{"formula": "Ru2RhAl3", "sg": "P-3m1", "case": "(10-10) slab, film 7.3 angstroms in thickness", "xc": "r2SCAN meta-GGA", "work function φ [eV]": 4.44}
{"formula": "LaRh2Si2N", "sg": "I4/mmm", "case": "(1 0 0) slab, film 8.0 angstroms in thickness", "xc": "HSE06 hybrid DFT", "work function φ [eV]": 3.93}